{"compound": "CaScNi2As2", "space_group": "P-3m1", "method": "optB86b-vdW", "remark": "doubtful: it includes the strain energy of another functional's geometry", "formation enthalpy [eV atom⁻¹]": -0.92}
{"compound": "CaLaRhCu", "space_group": "No. 38", "method": "optB88-vdW", "remark": "doubtful: it includes the strain energy of another functional's geometry", "formation enthalpy [eV atom⁻¹]": -0.50}
{"compound": "PbSi3Ge4", "space_group": "No. 156", "method": "rMS-RPBEl", "remark": "doubtful: it includes the strain energy of another functional's geometry", "formation enthalpy [eV atom⁻¹]": 0.17}
{"compound": "Hg7Sn", "space_group": "No. 225", "method": "DFT-LDA", "formation enthalpy [eV atom⁻¹]": 0.02}
{"compound": "Ir2Ag", "space_group": "I4/mmm", "method": "HSE06 hybrid DFT", "formation enthalpy [eV atom⁻¹]": 0.29}
{"compound": "Pt2NiAl3", "space_group": "No. 160", "method": "SevenNet-l3i5 (machine-learned potential)", "formation enthalpy [eV atom⁻¹]": -0.65}
{"compound": "stannite Cu2HgGeTe4", "method": "HSE06 hybrid DFT", "formation enthalpy [eV atom⁻¹]": -0.23}
{"compound": "Cd3Ir2Ag", "space_group": "No. 123", "method": "DFT-LDA", "formation enthalpy [eV atom⁻¹]": 0.15}
{"compound": "Ag2PtPd", "space_group": "No. 123", "method": "r²SCAN+rVV10", "formation enthalpy [eV atom⁻¹]": -0.02}
{"compound": "La2Ni", "space_group": "I4/mcm", "method": "DFT-LDA", "formation enthalpy [eV atom⁻¹]": -0.16}
{"compound": "Y2SiAlC", "space_group": "No. 123", "method": "vdW-DF2", "formation enthalpy [eV atom⁻¹]": -0.44}
{"compound": "Ag3AsS4 (silver thioarsenate)", "space_group": "No. 121", "method": "r²SCAN+SOC", "remark": "doubtful: it includes the strain energy of another functional's geometry", "formation enthalpy [eV atom⁻¹]": -0.16}
{"compound": "TiAu2Zn", "space_group": "No. 123", "method": "HSE06 hybrid DFT", "remark": "doubtful: it includes the strain energy of another functional's geometry", "formation enthalpy [eV atom⁻¹]": -0.30}
{"compound": "CaCrO4", "space_group": "I41/amd", "experiment": "formation enthalpy -2.382 eV/atom (298.15 K)", "method": "r²SCAN+rVV10", "remark": "doubtful: it includes the strain energy of another functional's geometry", "formation enthalpy [eV atom⁻¹]": -2.50}
{"compound": "Ir7Zn", "space_group": "No. 225", "method": "SCAN", "formation enthalpy [eV atom⁻¹]": -0.03}
{"compound": "Y2Si2Se7", "space_group": "No. 12", "method": "r²SCAN+rVV10", "remark": "doubtful: it includes the strain energy of another functional's geometry", "formation enthalpy [eV atom⁻¹]": -1.06}
{"compound": "Ca2MnO3", "space_group": "No. 71", "method": "BEEF-vdW", "formation enthalpy [eV atom⁻¹]": -2.52}
{"compound": "TaVPd10", "space_group": "C2/m", "method": "GGA-PBEsol", "formation enthalpy [eV atom⁻¹]": -0.32}
{"compound": "Ag5Sn", "space_group": "No. 189", "method": "PET-OMAD-S (machine-learned potential)", "formation enthalpy [eV atom⁻¹]": -0.03}
{"compound": "RbIO3 (rubidium iodate)", "space_group": "No. 31", "method": "r2SCAN meta-GGA", "formation enthalpy [eV atom⁻¹]": -1.12}
{"compound": "ordered Sr0.5Ca0.5ScNO", "space_group": "No. 6", "method": "rVV10", "formation enthalpy [eV atom⁻¹]": -2.31}
{"compound": "CaMgIn", "space_group": "I4/mmm", "method": "rMS-RPBEl", "formation enthalpy [eV atom⁻¹]": -0.31}
{"compound": "CdGaAlSeS2Te", "space_group": "No. 1", "method": "PET-OMat-S+D3(BJ) (machine-learned potential)", "formation enthalpy [eV atom⁻¹]": -0.70}
{"compound": "CsTlPb2Cl6", "space_group": "No. 146", "method": "PET-MAD-S 1.6 (machine-learned potential)", "formation enthalpy [eV atom⁻¹]": -1.55}
{"compound": "KCaBr3 (potassium calcium bromide)", "space_group": "No. 148", "method": "r2SCAN meta-GGA", "formation enthalpy [eV atom⁻¹]": -2.30}
{"compound": "CsLuS2", "space_group": "No. 194", "method": "MACE-MPA-0 (machine-learned potential)", "formation enthalpy [eV atom⁻¹]": -1.83}
{"compound": "CaPt3Si", "space_group": "No. 107", "method": "r²SCAN+SOC", "formation enthalpy [eV atom⁻¹]": -0.97}
{"compound": "ordered In0.75Ga0.25Bi", "space_group": "No. 115", "method": "vdW-DF2", "formation enthalpy [eV atom⁻¹]": -0.03}
{"compound": "TaVAl", "space_group": "No. 74", "method": "HSE06 hybrid DFT", "remark": "doubtful: it includes the strain energy of another functional's geometry", "formation enthalpy [eV atom⁻¹]": -0.29}
{"compound": "Ta4CO", "space_group": "No. 12", "method": "GAM", "remark": "doubtful: it includes the strain energy of another functional's geometry", "formation enthalpy [eV atom⁻¹]": -0.43}
{"compound": "HfTi2Ga3", "space_group": "No. 164", "method": "MS-B86bl", "remark": "doubtful: it includes the strain energy of another functional's geometry", "formation enthalpy [eV atom⁻¹]": -0.35}
{"compound": "Ba2Al6BiSb", "space_group": "Amm2", "method": "r2SCAN meta-GGA", "formation enthalpy [eV atom⁻¹]": -0.28}